r²SCAN+rVV10 gives K2AuAsS4 [P21/m] a zz component of the Au electric-field-gradient tensor in its principal axis system of -54.5 ×10²¹ V/m², a η_Q(Au) of 0.46, an Au quadrupolar coupling magnitude of 721 MHz and a highest Au NQR frequency of 373 MHz.
r2SCAN gives Ni2Pd6Au [C2/m] a zz component of the Ni electric-field-gradient tensor in its principal axis system of 2.36 ×10²¹ V/m², a η_Q(Ni) of 0.02, a Ni quadrupolar coupling magnitude of 9.24 MHz, a highest Ni NQR frequency of 4.62 MHz, a zz component of the Au electric-field-gradient tensor in its principal axis system of 2.65 ×10²¹ V/m² and a η_Q(Au) of 0.58.
r2SCAN gives Zr3Ir2Zn3 intermetallic [P-62m] a zz component of the Ir electric-field-gradient tensor in its principal axis system of 27.2 ×10²¹ V/m² and a η_Q(Ir) of 0.00.
r²SCAN+rVV10 predicts that AuSn2Bi intermetallic [R3m] has a zz component of the Au electric-field-gradient tensor in its principal axis system of 7.09 ×10²¹ V/m², a η_Q(Au) of 0.00, an Au quadrupolar coupling magnitude of 93.8 MHz and a highest Au NQR frequency of 46.9 MHz.
r²SCAN+rVV10 gives Tl3Hg2USe6 [C2/m] a zz component of the Hg electric-field-gradient tensor in its principal axis system of -45.0 ×10²¹ V/m², a η_Q(Hg) of 0.00, a Hg quadrupolar coupling magnitude of 422 MHz and a highest Hg NQR frequency of 211 MHz.
r2SCAN gives the yttrium iridium silicide YIrSi2 [Cmcm] a zz component of the Ir electric-field-gradient tensor in its principal axis system of 4.73 ×10²¹ V/m², a η_Q(Ir) of 0.32, an Ir quadrupolar coupling magnitude of 93.2 MHz and a highest Ir NQR frequency of 47.4 MHz.
r2SCAN gives CaCePt4 intermetallic [F-43m] a zz component of the Pt electric-field-gradient tensor in its principal axis system of -24.4 ×10²¹ V/m² and a η_Q(Pt) of 0.01.
r2SCAN predicts that Cu14AuGa intermetallic [Amm2] has a zz component of the Au electric-field-gradient tensor in its principal axis system of -8.21 ×10²¹ V/m², a η_Q(Au) of 0.67, an Au quadrupolar coupling magnitude of 109 MHz and a highest Au NQR frequency of 58.3 MHz.